{"compound": "the gas-phase dissociative ionization e⁻ + Si(nPr)(OMe)2 → Si(nPr)(OMe)⁺ + OCH3 + 2 e⁻", "method": "r2SCAN-D4//ωB97X-D3(BJ)", "remark": "not checked against measurements", "thermochemical threshold energy at 0 K [eV]": 10.79}
{"compound": "elementary step TiCl4(ads) + Al(ads) → TiCl3(ads) + AlCl(ads) on the Al-terminated (110) surface of Al3Ti", "method": "r2SCAN+rVV10//rev-vdW-DF2", "remark": "this method puts whole depositions too far uphill; may include the slab's own magnetism", "reaction energy (each species adsorbed separately) [eV]": -0.03}
{"compound": "MoO3 (amorphous, OH: 4.1 nm⁻², Mo native oxide model) vs SiO2 (amorphous, OH: 4.1 nm⁻²)", "system": "initial uptake of RuO4 with no inhibitor, 10 Pa precursor partial pressure", "method": "transition-state theory on r2SCAN+rVV10 (no better than guessing on published processes)", "remark": "this method missed its lab check on sticking probabilities; first steps on ideal surfaces, not a film's selectivity; one patch of a glass that a learned potential made; the limits are for a further step that takes 1 s or no time; the slab has a lower form; this approach missed its lab check on selectivity; uptake on oxidised Mo is rough", "lower limit of log10 of the uptake rate on oxidised Mo over that on SiO2 (150 °C)": -9.5, "lower limit of log10 of the uptake rate on oxidised Mo over that on SiO2 (250 °C)": -9.8, "lower limit of log10 of the uptake rate on oxidised Mo over that on SiO2 (350 °C)": -10.1, "upper limit of log10 of the uptake rate on oxidised Mo over that on SiO2 (150 °C)": 15.6, "upper limit of log10 of the uptake rate on oxidised Mo over that on SiO2 (250 °C)": 15.2, "upper limit of log10 of the uptake rate on oxidised Mo over that on SiO2 (350 °C)": 15.0}
{"compound": "RuCpEt(CO)2 adsorbed on Ru(0001), with a quarter layer of O in hcp hollows (2×2)", "system": "coverage 0.99 × 10¹⁴ cm⁻², molecular state", "method": "rev-vdW-DF2", "remark": "at best metastable, as a reacted form is lower in r2SCAN+rVV10", "shortest bond from adsorbate C to surface Ru [Å]": 2.17}
{"compound": "clean (110) surface of molybdenum", "system": "reaction Hf(NMe2)4 → C8H23HfN4* + H* (by C-H scission; Hf(NMe2)4 = tetrakis(dimethylamido)hafnium) at a full inhibitor layer of butylphosphonic acid (bound by BuPO3H2 → PC4H10O3* + ½ H2; 5.9 per nm²), less one molecule per cell,, surface cell area 1.54 nm², p = 10 Pa", "method": "transition-state theory on r2SCAN+rVV10", "remark": "not checked against measurements; a structure isn't fully relaxed; from a constrained structure, not a true saddle; the final products' energy is unknown; the inhibitors move aside, over an unknown barrier; the reference layer relaxed to a lower form; with estimated vibrations", "log10 of the net rate per site in s⁻¹, ignoring competing reactions (150 °C)": -81.3, "log10 of the net rate per site in s⁻¹, ignoring competing reactions (250 °C)": -67.0, "log10 of the net rate per site in s⁻¹, ignoring competing reactions (350 °C)": -57.2}
{"compound": "gaseous CoOBr", "system": "name: bromooxocobalt", "method": "B2GP-PLYP-D3(BJ)//ωB97X-D3(BJ)", "remark": "not checked against measurements; the double hybrid and the other functionals disagree", "vertical ionization energy [eV]": 11.33}
{"compound": "p(2×2)-O/Ir(111) (0.25 ML, fcc hollow)", "system": "C atom (in CF; bonded to F, and to O and Ir of the surface) of reacted CF2 (split into CF (on Ir and O) and F (on Ir)), coverage 0.98 × 10¹⁴ cm⁻²", "method": "r2SCAN ΔSCF on r2SCAN+rVV10 geometries", "remark": "its lab check passed, but had no case like this; other products may be lower", "core-level C 1s binding energy (from the Fermi level, calibrated to one measured line) [eV]": 287.20}
{"compound": "Nb2CS MAX phase", "space_group": "P63/mmc", "system": "r2SCAN structure", "method": "PBEsol", "product ρλ of resistivity and mean free path (constant mean free path, along a) [×10⁻¹⁶ Ω m²]": 8.94, "product ρλ of resistivity and mean free path (constant mean free path, along c) [×10⁻¹⁶ Ω m²]": 26.9, "product ρλ of resistivity and mean free path (constant mean free path, from the conductivity's mean over directions) [×10⁻¹⁶ Ω m²]": 11.5}
{"compound": "monoclinic (P21/c) HfO2 with Sr on 3.12% of the cation sites and compensating vacancies on 1.56% of the O sites", "system": "clamped to the polar phase's (001) plane at -1% biaxial strain, in its own lowest orientation, one quasi-random Hf31SrO63 cell", "method": "r2SCAN+rVV10", "mean Bader charge of Sr [e]": 1.59, "mean Bader charge of Hf [e]": 2.71, "mean Bader charge of O [e]": -1.36}
{"compound": "monoclinic HfO2, space group P21/c, anion-doped with nitrogen (6.25% of anion sites) and containing 3.12% compensating oxygen vacancies", "system": "variable-cell relaxation to zero stress, Hf32O58N4 supercell", "method": "r2SCAN+rVV10", "remark": "not checked against measurements", "energy relative to the polar Pca21 phase [meV per formula unit]": -51.8}
{"compound": "CH3NH2 on Rh(111)", "method": "optB88-vdW//rev-vdW-DF2", "remark": "the same calculation in rev-vdW-DF2 missed its lab check", "adsorption energy (negative if bound) [eV]": -1.36, "formation energy (against CH4(g), NH3(g) and H2(g)) [eV]": -0.33}
{"compound": "the gas-phase reaction CoCp(CO)2 + Si(NH2)4 → Co(NH2)(CO)2 + Si(NH2)3(cyclo[CHCHCHCHCH])", "system": "second reactant: a molecular model of an amino group; surface modeled: silicon nitride", "method": "ωB97M-V//ωB97X-D3(BJ)", "remark": "not checked against measurements; a ground state's spin is unsure", "reaction enthalpy at 298 K [kJ/mol]": 213.7, "Gibbs energy of reaction at 100 °C and 1 bar [kJ/mol]": 187.1, "Gibbs energy of reaction at 200 °C and 1 bar [kJ/mol]": 180.6, "Gibbs energy of reaction at 300 °C and 1 bar [kJ/mol]": 174.1, "Gibbs energy of reaction at 400 °C and 1 bar [kJ/mol]": 167.6}